crystal	space group	case	method	result
VWPd2	Cmmm	-	optB86b-vdW	density of states within about 0.2 eV of the Fermi level 0.911 states/eV per atom; mean Fermi velocity 3.529 10⁵ m/s
Ta2VB4	Immm	-	HSEsol	density of states within about 0.2 eV of the Fermi level 0.267 states/eV per atom
Nb4SiGeC2	P-6m2, hexagonal	-	rSCAN	density of states within about 0.2 eV of the Fermi level 0.344 states/eV per atom
PdAg8	I4/mmm, tetragonal	-	WC	density of states within about 0.2 eV of the Fermi level 0.259 states/eV per atom
TaPdAl	I4mm, tetragonal	-	SOGGA	density of states within about 0.2 eV of the Fermi level 0.336 states/eV per atom; mean Fermi velocity 4.779 10⁵ m/s; Drude plasma energy (mean over directions) 4.018 eV; Drude plasma energy (in the basal plane) 4.190 eV; Drude plasma energy (along c) 3.650 eV; resistivity times mean free path, ρλ (mean over directions) 16.82 10⁻¹⁶ Ω m²
full-Heusler MnFe2Si	-	ε_biax = +1.6% in the (110) plane, all other strains zero	MVS	density of states within about 0.2 eV of the Fermi level 0.953 states/eV per atom; mean Fermi velocity 3.171 10⁵ m/s; spin polarisation near the Fermi level -49.44 %; largest spin moment on one atom 2.822 μB
Rh2MgIn	P4/mmm	-	SCAN+rVV10	density of states within about 0.2 eV of the Fermi level 0.294 states/eV per atom; mean Fermi velocity 7.257 10⁵ m/s
CaPd2Au4	I4/mmm	-	WC	density of states within about 0.2 eV of the Fermi level 0.370 states/eV per atom